Simulation summary

Within r²SCAN, LaPaTiN<sub>3</sub> (Imm2) (remark: the magnetic order is undecided) is found to have a largest atomic magnetic moment of 0.20 μ_B, a saturation magnetisation μ_0M_s of 0.07 T, a magnitude of the spin polarisation P at the Fermi energy of 20 % and a min(E<sub>non</sub>-FM) − E<sub>FM</sub> of 2 meV per magnetic atom.
Cu<sub>7</sub>V<sub>12</sub>O<sub>33</sub> (P-1) was studied in r2SCAN+U (remark: the magnetic order is undecided), where its largest atomic magnetic moment equals 0.33 μ_B, its saturation magnetisation μ_0M_s equals 0.02 T and its min(E<sub>non</sub>-FM) − E<sub>FM</sub> equals 0.0 meV per magnetic atom.
WFePt<sub>2</sub> (P4/mmm) was studied in r²SCAN, where its largest atomic magnetic moment equals 2.99 μ_B, its saturation magnetisation μ_0M_s equals 0.00 T, its magnitude of the spin polarisation P at the Fermi energy equals 0.00 % and its min(E<sub>non</sub>-FM) − E<sub>FM</sub> equals -200 meV per magnetic atom.
Within r2SCAN+U, Ti<sub>3</sub>O<sub>4</sub> (Pmmm) is found to have a largest atomic magnetic moment of 0.85 μ_B and a saturation magnetisation μ_0M_s of 0.00 T.
Within r2SCAN+rVV10, Na<sub>2</sub>PaBr<sub>6</sub> (Pnnm) (remark: the magnetic order is undecided) is found to have a largest atomic magnetic moment of 0.97 μ_B, a saturation magnetisation μ_0M_s of 0.04 T and a min(E<sub>non</sub>-FM) − E<sub>FM</sub> of 0.0 meV per magnetic atom.
Within r²SCAN, NiRh<sub>3</sub> (P6<sub>3</sub>/mmc) is found to have a largest atomic magnetic moment of 1.07 μ_B, a saturation magnetisation μ_0M_s of 0.70 T, a magnitude of the spin polarisation P at the Fermi energy of 26 % and a min(E<sub>non</sub>-FM) − E<sub>FM</sub> of 54 meV per magnetic atom.
Ge2MoO6 (P42/mnm) was studied in r2SCAN+U, where its largest atomic magnetic moment equals 1.11 μ_B, its saturation magnetisation μ_0M_s equals 0.00 T and its min(E<sub>non</sub>-FM) − E<sub>FM</sub> equals -8 meV per magnetic atom.
La<sub>6</sub>Pd<sub>16</sub>Al<sub>7</sub> (Fm-3m) was studied in r²SCAN (remark: the magnetic order is undecided), where its largest atomic magnetic moment equals 0.04 μ_B, its saturation magnetisation μ_0M_s equals 0.02 T and its magnitude of the spin polarisation P at the Fermi energy equals 2 %.
Within r2SCAN+U, Bi<sub>4</sub>Fe<sub>8</sub>O<sub>19</sub> (P2/m) is found to have a largest atomic magnetic moment of 3.92 μ_B, a saturation magnetisation μ_0M_s of 0.00 T and a min(E<sub>non</sub>-FM) − E<sub>FM</sub> of -166 meV per magnetic atom.
Gd<sub>13</sub>Bi<sub>3</sub>O<sub>24</sub> (Pm) was studied in r²SCAN (remark: the magnetic order is undecided), where its largest atomic magnetic moment equals 6.86 μ_B, its saturation magnetisation μ_0M_s equals 0.14 T and its min(E<sub>non</sub>-FM) − E<sub>FM</sub> equals -3.9 meV per magnetic atom.
Sr<sub>2</sub>RuTaO<sub>6</sub> (P2<sub>1</sub>/c) was studied in r²SCAN, where its largest atomic magnetic moment equals 0.61 μ_B, its saturation magnetisation μ_0M_s equals 0.09 T and its min(E<sub>non</sub>-FM) − E<sub>FM</sub> equals 17 meV per magnetic atom.
Within r²SCAN, LuUO<sub>4</sub> (P4/mmm) (remark: the magnetic order is undecided) is found to have a largest atomic magnetic moment of 0.96 μ_B, a saturation magnetisation μ_0M_s of 0.16 T and a min(E<sub>non</sub>-FM) − E<sub>FM</sub> of 0.0 meV per magnetic atom.
Within r2SCAN+rVV10, KPb12MoS14 (P1) (remark: the magnetic order is undecided) is found to have a largest atomic magnetic moment of 2.04 μ_B, a saturation magnetisation μ_0M_s of 0.05 T and a min(E<sub>non</sub>-FM) − E<sub>FM</sub> of 0.0 meV per magnetic atom.
MgNiSiO<sub>4</sub> (Imma) was studied in r2SCAN+U, where its largest atomic magnetic moment equals 1.68 μ_B, its saturation magnetisation μ_0M_s equals 0.00 T and its min(E<sub>non</sub>-FM) − E<sub>FM</sub> equals -47 meV per magnetic atom.
Within r2SCAN+rVV10, Sn<sub>12</sub>Ta<sub>5</sub>Se<sub>22</sub> (P1) (remark: the magnetic order is undecided) is found to have a largest atomic magnetic moment of 0.32 μ_B, a saturation magnetisation μ_0M_s of 0.00 T, a magnitude of the spin polarisation P at the Fermi energy of 0.00 % and a min(E<sub>non</sub>-FM) − E<sub>FM</sub> of -19 meV per magnetic atom.
MnIr<sub>4</sub>Ga<sub>3</sub> (Im-3m) was studied in r²SCAN, where its largest atomic magnetic moment equals 3.81 μ_B, its saturation magnetisation μ_0M_s equals 0.00 T, its magnitude of the spin polarisation P at the Fermi energy equals 0.00 % and its min(E<sub>non</sub>-FM) − E<sub>FM</sub> equals -100 meV per magnetic atom.